Simulation summary

Task: estimate the M05-2X result for C14H24Ge2 (space group No. 12).
Answer: calculated minimum direct energy gap 8.534 eV